Calculated properties

| crystal | symmetry | functional | result |
|---|---|---|---|
| Al<sub>3</sub>Fe<sub>2</sub>Ni | No. 123 | rSCAN | magnetic moment per atom 0.17 μB/atom |
| CHfMoN | No. 160 | DFT (r2SCAN) | calculated bandgap energy 0.00 eV |